First-principles data

Q: What does r2SCAN+rVV10 give for a zero-bias MIM junction of FE ZrO2(001) (Pca2_1) with W(110) on both sides (8 cation planes thick, bcc W strained to fit the film, abrupt single-domain model, polarization counted from cubic fluorite, with 1 O removed for each outermost cation at its top interface, polarized away from the top interface) (remark: not checked against measurements; includes any change in the interface's reconstruction)?
A: The O extraction energy from the stoichiometric interface (μO from O2 at 0 K, no correction applied) is 4.47 eV per O removed.

Q: What does r2SCAN+rVV10 give for a polar Pca2_1 Hf0.5Zr0.5O2(001) slab between the N faces of two TiN(111) electrodes shorted together (8 cation planes thick, ordered alloy, rock-salt TiN strained to fit the film, abrupt single-domain model, polarization counted from cubic fluorite, with 1 O removed for each outermost cation at its top interface, polarized away from the top interface) (remark: not checked against measurements; an electrode reconstructed in the reference capacitor; includes any change in the interface's reconstruction)?
A: The O extraction energy from the stoichiometric interface (μO from O2 at 0 K, no correction applied) is 1.62 eV per O removed.

Q: What does PBEsol with a finer k-mesh on r2SCAN+rVV10 geometries give for an MFM capacitor at 0 V (ferroelectric: Pca21 Hf0.5Zr0.5O2 (111), both electrodes: Pt (111)) (6 cation planes thick, ordered alloy, fcc Pt strained to fit the film, abrupt single-domain model, polarization counted from cubic fluorite, with 1 O removed for each outermost cation at its top interface, polarized away from the top interface) (remark: not checked against measurements; an electrode reconstructed in the reference capacitor; includes any change in the interface's reconstruction)?
A: The O extraction energy from the stoichiometric interface (μO from O2 at 0 K, no correction applied) is 2.79 eV per O removed.

Task: estimate the PBEsol on r2SCAN+rVV10 geometries result for a shorted capacitor of polar (Pca21) HfO2 (001) between Mo(110) electrodes (8 cation planes thick, bcc Mo strained to fit the film, abrupt single-domain model, polarization counted from cubic fluorite, with 1 O removed for each outermost cation at its top interface, polarized toward the top interface) (remark: not checked against measurements; an energy is sensitive to the k-mesh; includes any change in the interface's reconstruction).
Answer: O extraction energy from the stoichiometric interface (μO from O2 at 0 K, no correction applied) 4.58 eV per O removed